Calculated properties

At the MACE-MPA-0 (machine-learned potential) level, AgInBi2 (Immm, no. 71) (remark: doubtful: it relaxed to a cell whose proportions differ from the given one's by over 8%) shows a formation energy of 0.1 eV atom⁻¹. According to PBE0@PBE, SnWO5 (I4mm, no. 107) has a theoretical minimum direct band gap of 4.914 eV.